Computed values

We ran GGA-PBEsol on Ta6VCrMn8 (space group I4/mmm) and found that its lowest optical-branch frequency at the BZ center (negative for an imaginary mode) is 63.93 1/cm. When InGaSb2 (space group R-3m) is calculated with GGA-PBEsol, the lowest optical-branch frequency at the BZ center (negative for an imaginary mode) is 68.48 1/cm. We ran GGA-PBEsol on Ga2Al2As3Sb (space group R3m) and found that its lowest optical-branch frequency at the BZ center (negative for an imaginary mode) is 42.63 1/cm. When Ta8Co (space group I4/mmm) is calculated with GGA-PBEsol, the lowest optical-branch frequency at the BZ center (negative for an imaginary mode) is 87.45 1/cm. We ran MACE-MPA-0 (machine-learned potential) on LaY2O4I (space group P4/mmm) and found that its lowest optical-branch frequency at the BZ center (negative for an imaginary mode) is -28.20 1/cm. When Ta2Co3Al (space group Cmmm) is calculated with EAM (force field), the lowest optical-branch frequency at the BZ center (negative for an imaginary mode) is -68.48 1/cm. We ran PET-OMat-S (machine-learned potential) on Fe4Co3Ni (space group Pmmm) and found that its lowest optical-branch frequency at the BZ center (negative for an imaginary mode) is 61.13 1/cm. We ran PET-OMat-S (machine-learned potential) on Fe3Pt12Al (space group P4/mmm) (remark: not the ground state) and found that its lowest optical-branch frequency at the BZ center (negative for an imaginary mode) is 43.51 1/cm. When WRu5Si4 (space group P4/mmm) is calculated with HSE, the lowest optical-branch frequency at the BZ center (negative for an imaginary mode) is 39.21 1/cm. When MgSc2Se2S2 (space group C2) is calculated with MACE-MPA-0+D3(BJ) (machine-learned potential), the lowest optical-branch frequency at the BZ center (negative for an imaginary mode) is 85.64 1/cm. We ran EAM (force field) on MoNi3 (space group P63/mmc) and found that its lowest optical-branch frequency at the BZ center (negative for an imaginary mode) is -91.01 1/cm. We ran PET-OMat-S (machine-learned potential) on In4Pd6SnPb (space group C2/m) and found that its lowest optical-branch frequency at the BZ center (negative for an imaginary mode) is 22.33 1/cm. When Sr2MgSe3 (space group P-3m1) is calculated with GGA-PBEsol, the lowest optical-branch frequency at the BZ center (negative for an imaginary mode) is 76.88 1/cm, the ε∞ (isotropic average) is 5.948, the mean long-wavelength refractive index is 2.439 and the Δn (ne − no) is 0.013. We ran SevenNet-l3i5 (machine-learned potential) on NbCoSi (space group F-43m) (on the lattice of MoCoSi) and found that its lowest optical-branch frequency at the BZ center (negative for an imaginary mode) is 252.6 1/cm. When La4AsP2Se (space group P2/m) is calculated with HSE, the lowest optical-branch frequency at the BZ center (negative for an imaginary mode) is 86.95 1/cm. We ran MACE-MPA-0 (machine-learned potential) on PtCoNi6 (space group Pmm2) and found that its lowest optical-branch frequency at the BZ center (negative for an imaginary mode) is 112.7 1/cm.